Simulation summary

According to PBEsol, WSi3C4 in Amm2 (-1.5% isotropic strain within the (001) plane) has a calculated electronic band gap of 0.00 eV. According to r²SCAN, GaAl2N3 in P63mc (-1% isotropic strain within the (0001) plane) has an elastic strain energy of 3.508 meV atom⁻¹ and a mean in-plane stress (negative in compression) of -4.979 GPa. According to HSE06, V2MoCr in F-43m (+3% biaxial strain in the (001) plane) has a calculated electronic band gap of 0.00 eV. At the HSE06 level, InGaAl2O6 in R-3 (-0.5% uniaxial strain along [0001]) shows a calculated electronic band gap of 5.02 eV. According to rVV10, AsPO2F6 in P-1 (remark: without LO-TO splitting) has a highest optical phonon frequency at Γ of 1124 1/cm. According to HSEsol, WIr7 in Fm-3m has a K0 of 419 GPa. At the HSE06 level, Sn5SSe2Te2 in R3m shows a calculated minimum direct band gap of 0.368 eV. At the SCAN level, SrLaAuGa in F-43m shows a density of electronic states g(E) within roughly 0.2 eV on either side of the Fermi level of 0.658 states/eV per atom and an average Fermi velocity of 5.048 10⁵ m/s. At the r²SCAN level, Ta2Nb3W in Cmmm shows a density of electronic states g(E) within roughly 0.4 eV on either side of the Fermi level of 1.159 states/eV per atom, a highest Γ-point phonon frequency of the simulation cell of 222.4 1/cm and an alloy formation enthalpy from the Cmmm parent compounds Nb5W and Ta5W of 1.496 meV atom⁻¹. At the rVV10 level, ZrVSe2Te2 in P3m1 shows a total magnetic moment per atom of 0.20 μB/atom. At the HSE06 level, Fr4Ag3AuS4 in C2/m shows a calculated electronic band gap of 2.62 eV. According to PBEsol, MgCdZn3Se5 in R3m (on the lattice of MgCdZn3S5) has a wavenumber of the lowest-lying optical phonon at the Brillouin zone centre (negative if imaginary) of -25.00 1/cm, a ⟨ε∞⟩ of 6.742, a long-wavelength index of refraction (isotropic average) of 2.597 and a birefringence (ne − no) of -0.017. When unstrained MgTe (zincblende, F-43m) is measured, the band gap is 3.4 eV (direct, low temperature). At the PBEsol level, NaCl-type magnesium telluride (+0.5% isotropic strain within the (001) plane) shows a calculated minimum direct band gap of 2.178 eV. At the PET-OMAD-S (machine-learned potential) level, Zn5STe4 in Imm2 shows a K0 of 52 GPa. At the EV93 level, potassium hexaiodotellurate (K2TeI6) in Fm-3m shows an electron effective mass m* of 0.31 m0. According to HSE06, ScPd2Ga2 in P-3m1 has a K0 of 116 GPa. According to r²SCAN+D3(BJ)-ATM, YScIn2N4 in P4mm has a heat of formation of -1.03 eV/atom. According to r²SCAN, CdHgSe2 in Cm has an average nearest-neighbor distance around Cd (CN = 4) of 2.656 Å. At the r²SCAN level, Ba2SrO3 in P-3m1 shows a lattice parameter a of 3.824 Å, a c-axis lattice parameter of 9.422 Å, a ρ of 5.710 g/cm³ and a mean nearest-neighbour distance of 2.693 Å. According to PBEsol+U, CrFeF6 in R-3 (remark: not the ground state; doubtful: it includes the strain energy of another functional's geometry) has an alloy formation enthalpy from the R-3c parent compounds CrF3 and FeF3 of -6.126 meV atom⁻¹. According to optB88-vdW, Nb2Mo2CN3 in P3m1 has a density of electronic states g(E) within roughly 0.2 eV on either side of the Fermi level of 0.271 states/eV per atom. At the r²SCAN level, Fr2Tl2IBr3 in Pm shows a ⟨ε∞⟩ of 3.353 and a long-wavelength index of refraction (isotropic average) of 1.831. According to HISS, MgBiO3 in R-3 has a volume of 13.1 Å^3/atom. At the r²SCAN level, SnPbGe4 in Imm2 (strained +2.25% in shear between [010] and [100]) shows a wavenumber of the lowest-lying optical phonon at the Brillouin zone centre (negative if imaginary) of 34.78 1/cm.